Computed values

Within DFT-HSE06, Ca on Hf's site next to N on O's site in monoclinic HfO2 (P21/c) (remark: the host may rearrange around Ca_Hf–N_O(+5); Ca_Hf–N_O(+5) may not be converged; shallow levels aren't counted) is found to have a most positive stable charge state of 5 e.
Within DFT-HSE06, a pair made of a Sn atom occupying a Ga lattice site and a Li atom occupying a Ga lattice site in wurtzite gallium nitride (remark: shallow levels aren't counted) is found to have a most positive stable charge state of 1 e and a lowest stable charge state of -1 e.